First-principles data

formula  symmetry  case  functional  remark  result
delta-H$_2$Ti  Fm-3m, #225  -1% uniaxial strain along [110]  DFT-PBEsol  -  density of states within about 0.2 eV of the Fermi level 0.457 states/eV per atom; mean Fermi velocity 2.088 10⁵ m/s; energy relative to the unstrained cell -1.449 meV/atom; uniaxial stress, positive in tension 0.398 GPa
Mg2AuCu3  R-3m  -  DFT-PBEsol  -  density of states within about 0.2 eV of the Fermi level 0.435 states/eV per atom
Hf4AuAsO2  P-6m2  -  PBEsol+U  -  density of states within about 0.2 eV of the Fermi level 0.473 states/eV per atom
B1 CTi  -  -0.5% uniaxial strain along [110]  DFT (LDA)  -  density of states within about 0.2 eV of the Fermi level 0.153 states/eV per atom; mean Fermi velocity 5.466 10⁵ m/s
Co2Ni2Cu3  Imm2  -1.5% uniaxial strain along [001], other dimensions held  DFT-PBEsol  -  density of states within about 0.2 eV of the Fermi level 1.056 states/eV per atom; spin polarisation near the Fermi level -67.11 %; largest spin moment on one atom 1.653 μB; energy relative to the unstrained cell 2.736 meV/atom; uniaxial stress, positive in tension -5.629 GPa
As$_2$MgSn  Cm, #8  -  HSEsol  -  density of states within about 0.2 eV of the Fermi level 0.032 states/eV per atom
Ce$_3$Co$_2$Zn$_2$  C2/m, #12  at 6 GPa  DFT-r2SCAN  -  density of states within about 0.2 eV of the Fermi level 1.306 states/eV per atom
Ba2FePtO6  Fm-3m  -  DFT-r2SCAN  -  density of states within about 0.2 eV of the Fermi level 0.338 states/eV per atom; spin polarisation near the Fermi level -91.30 %; largest spin moment on one atom 3.958 μB
3R-S$_2$Ta  -  +1% uniaxial strain along [1-100]  SCAN  -  density of states within about 0.2 eV of the Fermi level 0.759 states/eV per atom; mean Fermi velocity 2.657 10⁵ m/s
In2AlNSb2  F222  -  DFT-PBEsol  -  density of states within about 0.2 eV of the Fermi level 0.450 states/eV per atom
IrPtGe2Si2  R-3m  on the lattice of IrNiGe2Si2  DFT-r2SCAN  -  density of states within about 0.2 eV of the Fermi level 0.188 states/eV per atom
TaMo2W3Al2  C2  -1.5% biaxial strain in the (001) plane  DFT-PBEsol  -  density of states within about 0.2 eV of the Fermi level 0.290 states/eV per atom; energy relative to the unstrained cell 12.39 meV/atom; mean in-plane stress, positive in tension -8.702 GPa
AuCoRu$_2$  P4/mmm, #123  -  DFT-PBEsol  -  density of states within about 0.2 eV of the Fermi level 1.345 states/eV per atom; mean Fermi velocity 3.036 10⁵ m/s; spin polarisation near the Fermi level -17.86 %; largest spin moment on one atom 0.855 μB; magnetocrystalline anisotropy per volume (positive for an easy axis) -0.318 MJ/m³; orbital moment of the most magnetic element 0.025 μB
AgAuGa$_8$  C222, #21  -  rVV10  doubtful  density of states within about 0.2 eV of the Fermi level 0.388 states/eV per atom
Ti2WAl2  C2/m  +2.4% biaxial strain in the (001) plane, other dimensions held  optB88-vdW  -  density of states within about 0.2 eV of the Fermi level 0.786 states/eV per atom
Al$_5$Co$_2$Cu$_2$Ni  Cm, #8  -  DFT-HSE06  -  density of states within about 0.2 eV of the Fermi level 0.371 states/eV per atom